First-principles data

compound  symmetry  system  method  remark  gallium-69 contact hyperfine constant [MHz]  axial hyperfine coupling constant b of ⁶⁹Ga (with A∥ = a + 2b) [MHz]
zinc-blende GaAs  F-43m  O on As's site next to Te on As's site, charge +1, spin 1/2, about C1 symmetry, nucleus: Ga with 4 As at 2.45 Å, 4.05 Å from the atom with the most spin, the lower in isotropic coupling's size of 2 such  DD-PBE0 on HSE06 geometries  this charge is never the stable one; the isotropic part lacks core polarization  118  4.96
wurtzite gallium mononitride  P6$_3$mc  cadmium-on-gallium substitution complexed with a manganese-on-gallium substitution (Cd$_\text{Ga}$–Mn$_\text{Ga}$), charge 0, spin 3/2, about Cs symmetry, nucleus: Ga with 4 N at 1.93 to 2.00 Å, 3.17 Å from the atom with the most spin  PBEsol on HSE06 geometries  the isotropic part lacks core polarization  17.0  0.96
m-zirconium(IV) oxide  -  gallium-on-zirconium substitution complexed with the fluorine interstitial (Ga$_\text{Zr}$–F$_\text{i}$), charge -1, spin 1/2, about C1 symmetry, nucleus: Ga with 4 O at 1.90 to 1.97 Å, part of the defect, 3.56 Å from the atom with the most spin  r2SCAN on HSE06 geometries  this charge is never the stable one; the isotropic part lacks core polarization; in a test radical the isotropic part was over 25% off the all-electron value  -0.79  0.27
zinc-blende gallium monophosphide  -  tellurium-on-phosphorus substitution complexed with the hydrogen interstitial (Te$_\text{P}$–H$_\text{i}$), charge +1, spin 1/2, about Cs symmetry, nucleus: Ga with 4 P at 2.34 to 2.38 Å and 1 H at 2.56 Å, 3.92 Å from the atom with the most spin, mean of 2 alike  r2SCAN on HSE06 geometries  this charge is never the stable one; the isotropic part lacks core polarization; in a test radical the isotropic part was over 25% off the all-electron value  234  9.17
beta-Ga2O3  C2/m  Be on Ga's site next to Si on Ga's site, charge +1, spin 1/2, on the Ga site with 4 O at a mean 1.84 Å and the Ga site with 4 O at a mean 1.84 Å, about Cs symmetry, nucleus: Ga with 4 O at 1.83 to 1.89 Å, 4.37 Å from the atom with the most spin  r2SCAN on HSE06 geometries  the isotropic part lacks core polarization; in a test radical the isotropic part was over 25% off the all-electron value  -3.58  0.20
θ-aluminum(III) oxide  -  gallium-on-aluminum substitution complexed with a nitrogen-on-oxygen substitution (Ga$_\text{Al}$–N$_\text{O}$), charge 0, spin 1/2, on the Al site with 4 O at a mean 1.77 Å and the O site with 3 Al at a mean 1.79 Å, about C1 symmetry, nucleus: Ga with 3 O at 1.82 to 1.86 Å and 1 N at 1.85 Å, part of the defect, 1.85 Å from the atom with the most spin  DD-PBE0 on HSE06 geometries  the isotropic part lacks core polarization  -135  3.59
C  Fd-3m  Ga on C's site, charge 0, spin 1/2, about C3v symmetry, nucleus: Ga with 4 C at 1.78 to 1.86 Å, part of the defect, 1.86 Å from the atom with the most spin  PBEsol on HSE06 geometries  the isotropic part lacks core polarization  -40.7  61.0
4H-carborundum  P6$_3$mc  gallium-on-silicon substitution complexed with a scandium-on-silicon substitution (Ga$_\text{Si}$–Sc$_\text{Si}$), 4H polytype, charge -1, spin 1/2, on the hexagonal site of Si and the quasi-cubic site of Si, about Cs symmetry, nucleus: Ga with 4 C at 1.98 to 2.00 Å, part of the defect, 2.0 Å from the atom with the most spin  r2SCAN on HSE06 geometries  the isotropic part lacks core polarization; in a test radical the isotropic part was over 25% off the all-electron value  -85.3  3.87
alpha-quartz silicon(IV) oxide  P3$_2$21  gallium-on-silicon substitution complexed with a magnesium-on-silicon substitution (Ga$_\text{Si}$–Mg$_\text{Si}$), charge 0, spin 1/2, about C1 symmetry, nucleus: Ga with 4 O at 1.74 to 2.21 Å, part of the defect, 3.55 Å from the atom with the most spin  PBEsol on HSE06 geometries  the isotropic part lacks core polarization  -0.80  0.32
monoclinic indium gallium zinc oxide  P2/m  nitrogen-on-oxygen substitution complexed with a nitrogen-on-oxygen substitution (N$_\text{O}$–N$_\text{O}$), Ga and Zn ordered in rows, charge +2, spin 1, on the O site with 2 Ga and 2 Zn at a mean 1.99 Å and the O site with 3 In and 1 Zn at a mean 2.12 Å, about C1 symmetry, nucleus: Ga with 4 O at 1.87 to 2.13 Å and 1 N at 2.00 Å, 2.81 Å from the atom with the most spin  HSE06  the ground state is unsure; the isotropic part lacks core polarization  202  11.8